First-principles data

Task: estimate the collision theory for hard spheres 5 Å across result for the formation of CoCl<sub>2</sub>(CO)<sub>3</sub> from Co(CO)<sub>3</sub> and Cl<sub>2</sub> by gas-phase oxidative addition (remark: not checked against measurements; no saddle was found, and the real rate may be far lower; may be far slower at low pressure).
Answer: common logarithm of an upper bound on the second-order rate coefficient in cm³ molecule⁻¹ s⁻¹ at 100 °C in the infinite-pressure limit -9.5, common logarithm of an upper bound on the second-order rate coefficient in cm³ molecule⁻¹ s⁻¹ at 200 °C in the infinite-pressure limit -9.4, common logarithm of an upper bound on the second-order rate coefficient in cm³ molecule⁻¹ s⁻¹ at 300 °C in the infinite-pressure limit -9.4 and common logarithm of an upper bound on the second-order rate coefficient in cm³ molecule⁻¹ s⁻¹ at 400 °C in the infinite-pressure limit -9.4

Task: estimate the collision-limit rate theory on r2SCAN-D4//ωB97X-D3(BJ) result for the ligand redistribution Si(OCH3)4(g) + AlCl3(g) → SiCl(OCH3)3(g) + Al(CH3O)Cl2(g) (remark: not checked against measurements; no saddle was found, and the real rate may be far lower; the pair may be trapped as a complex).
Answer: common logarithm of an upper bound on the second-order rate coefficient in cm³ molecule⁻¹ s⁻¹ at 100 °C in the infinite-pressure limit -12.1, common logarithm of an upper bound on the second-order rate coefficient in cm³ molecule⁻¹ s⁻¹ at 200 °C in the infinite-pressure limit -11.3, common logarithm of an upper bound on the second-order rate coefficient in cm³ molecule⁻¹ s⁻¹ at 300 °C in the infinite-pressure limit -10.8 and common logarithm of an upper bound on the second-order rate coefficient in cm³ molecule⁻¹ s⁻¹ at 400 °C in the infinite-pressure limit -10.4

Q: What does collision-limit rate theory on ωB97M-V//ωB97X-D3(BJ) give for the protonolysis reaction InF<sub>3</sub> + CH<sub>3</sub>CH(CH<sub>3</sub>)OH → In(CH<sub>3</sub>CH(CH<sub>3</sub>)O)F<sub>2</sub> + HF in the gas phase (remark: this method missed its lab check on rates; no saddle was found, and the real rate may be far lower; the pair may be trapped as a complex)?
A: The common logarithm of an upper bound on the second-order rate coefficient in cm³ molecule⁻¹ s⁻¹ at 100 °C in the infinite-pressure limit is -12.6, the common logarithm of an upper bound on the second-order rate coefficient in cm³ molecule⁻¹ s⁻¹ at 200 °C in the infinite-pressure limit is -12.3, the common logarithm of an upper bound on the second-order rate coefficient in cm³ molecule⁻¹ s⁻¹ at 300 °C in the infinite-pressure limit is -12.0 and the common logarithm of an upper bound on the second-order rate coefficient in cm³ molecule⁻¹ s⁻¹ at 400 °C in the infinite-pressure limit is -11.9.

Q: What does collision-limit rate theory on r2SCAN-D4//ωB97X-D3(BJ) give for the gas-phase conversion of In(CH<sub>3</sub>O)Cl<sub>2</sub> to In(CH<sub>3</sub>O)<sub>2</sub>Cl via protonolysis by CH<sub>3</sub>OH with release of HCl (remark: the same calculation in ωB97M-V missed its lab check on rates; no saddle was found, and the real rate may be far lower)?
A: The common logarithm of an upper bound on the second-order rate coefficient in cm³ molecule⁻¹ s⁻¹ at 100 °C in the infinite-pressure limit is -21.7, the common logarithm of an upper bound on the second-order rate coefficient in cm³ molecule⁻¹ s⁻¹ at 200 °C in the infinite-pressure limit is -19.3, the common logarithm of an upper bound on the second-order rate coefficient in cm³ molecule⁻¹ s⁻¹ at 300 °C in the infinite-pressure limit is -17.7 and the common logarithm of an upper bound on the second-order rate coefficient in cm³ molecule⁻¹ s⁻¹ at 400 °C in the infinite-pressure limit is -16.6.

Q: What does collision-limit rate theory on ωB97M-V//ωB97X-D3(BJ) give for the vapor-phase protolysis NiCl2 + (CH3)2NNH2 -> Ni(CH3N(CH3)NH)Cl + HCl (remark: this method missed its lab check on rates; no saddle was found, and the real rate may be far lower; a ground state's spin is unsure; the pair may be trapped as a complex)?
A: The common logarithm of an upper bound on the second-order rate coefficient in cm³ molecule⁻¹ s⁻¹ at 100 °C in the infinite-pressure limit is -15.3, the common logarithm of an upper bound on the second-order rate coefficient in cm³ molecule⁻¹ s⁻¹ at 200 °C in the infinite-pressure limit is -14.0, the common logarithm of an upper bound on the second-order rate coefficient in cm³ molecule⁻¹ s⁻¹ at 300 °C in the infinite-pressure limit is -13.1 and the common logarithm of an upper bound on the second-order rate coefficient in cm³ molecule⁻¹ s⁻¹ at 400 °C in the infinite-pressure limit is -12.5.

Q: What does collision-limit rate theory on ωB97M-V//ωB97X-D3(BJ) give for the metathesis reaction TiH<sub>3</sub>Br + SiH<sub>4</sub> → TiH<sub>4</sub> + SiH<sub>3</sub>Br in the gas phase (remark: not checked against measurements; no saddle was found, and the real rate may be far lower)?
A: The common logarithm of an upper bound on the second-order rate coefficient in cm³ molecule⁻¹ s⁻¹ at 100 °C in the infinite-pressure limit is -26.6, the common logarithm of an upper bound on the second-order rate coefficient in cm³ molecule⁻¹ s⁻¹ at 200 °C in the infinite-pressure limit is -22.9, the common logarithm of an upper bound on the second-order rate coefficient in cm³ molecule⁻¹ s⁻¹ at 300 °C in the infinite-pressure limit is -20.5 and the common logarithm of an upper bound on the second-order rate coefficient in cm³ molecule⁻¹ s⁻¹ at 400 °C in the infinite-pressure limit is -18.8.